1. Li2BaSn intermetallic [No. 59]: r²SCAN formation energy -0.57 eV per atom
2. ZnAlN [R3m]: r²SCAN formation energy -0.93 eV per atom